Computed values

W₃TaS₂Se₄Te₂ (space group P3m1), P3m1 order with 4% unlike pairs by r²SCAN+D3(BJ) => ΔH_f -0.6 eV/atom
FeCo₇ (space group Cmmm) by DFT (r2SCAN) => mean atomic volume 11 Å³/atom